Computed values

1. Cu₅GeP (space group P4/mmm): r2SCAN majority-minus-minority spin polarisation of the current 0.00 %, minimum plasma energy ħω_p over all directions 5.56 eV, ħω_p (largest principal component) 6.26 eV, ρλ product 11.6 10⁻¹⁶ Ω m², ρλ along the best axis 11.0 10⁻¹⁶ Ω m², (ρλ)_max (worst axis) 13.1 10⁻¹⁶ Ω m²
2. PtGeTe (space group P2₁3): r2SCAN calculated density 10.52 g cm⁻³, energy relative to the most stable decomposition products 29 meV per atom, atomisation energy per atom 4.42 eV atom⁻¹
3. Y₂GeCl₂ (space group R3̄m): r2SCAN+D4 G 17 GPa, Young's modulus of elasticity 41 GPa
4. AuCrO₄ (space group P1̄): r2SCAN+U total magnetic moment per atom 0.0 μ_B/atom
5. chalcopyrite CuGaSe₂ (space group I4̄2d): r2SCAN bulk modulus B0 70 GPa; vs observed: bulk modulus 71 GPa (chalcopyrite)
6. ThTiO₄ (space group I4₁/a): HSE06 mean atomic volume 13 Å³/atom
7. Mg₂SiO₄ (space group Fd3̄m), temperature: 300, mass of: Mg, mass: 51.0: Boltzmann equation in PET-OMat, on a structure that the potential relaxed and DFT didn't, with Mg's mass set to 51 proportion of lattice thermal conductivity due to intermode tunnelling at room temperature (Boltzmann transport, ML interatomic potential, modified mass for one element) 2.38 %, MLP-BTE ratio of four-phonon to total scattering for heat-conducting modes at room temperature, with the mass of one atomic species altered 3.9 %, phonon MFP at 50% κL accumulation at room temperature from the MLIP-based BTE with the atomic mass of one element modified 89.0 nm, phonon BTE thermal conductivity in the a direction at room temperature from an ML potential with a modified mass for one atomic species 20.74 W m⁻¹ K⁻¹, MLIP-based phonon thermal conductivity in the b direction at room temperature from Boltzmann transport theory with one element's mass artificially altered 20.74 W m⁻¹ K⁻¹, c-axis lattice thermal conductivity κl at room temperature from Boltzmann transport with a machine-learning force field (MLFF) and a modified mass for one atomic species 20.74 W m⁻¹ K⁻¹
8. Cs₂Mg₂Te₃ (space group C2/m): r2SCAN+rVV10 with independent particles and HSE06's gap, at long wavelengths long-wavelength birefringence in the independent-particle approximation 0.014, n(0) (IPA) 2.15
9. Ba3Mo2O7 (space group I4/mmm): HSE06 theoretical smallest direct gap 1.44 eV
10. Ba₂Pt₃Ge₅(121) surface (space group Ibam): r2SCAN surface energy σ 0.8 J/m²
11. LaVN₃ (space group P1): r2SCAN calculated density 5.98 g cm⁻³, energy relative to the most stable decomposition products 52 meV per atom, atomisation energy per atom 5.85 eV atom⁻¹
12. Mn₅O₈(001) surface (space group C2/m): r2SCAN (remark: perhaps lowered by a distortion) surface energy σ 1.1 J/m²
13. GaAl₂P₃ (space group Imm2): HSE06 mean atomic volume 20 Å³/atom
14. defect chalcopyrite HgIn₂Te₄ (space group I4̄): AMSET (on r2SCAN's bands) electron mobility in the photodiode 588.5 cm²/(V s), hole mobility in the photodiode 94.4 cm²/(V s)
15. Mg₂Hg (space group Pnma): PBEsol calculated density 6.64 g cm⁻³, energy relative to the most stable decomposition products -13 meV per atom, DOS(EF) 0.39 per eV per atom
16. Mn5Co6Si (space group Immm), (101) surface: r2SCAN WF 4.3 eV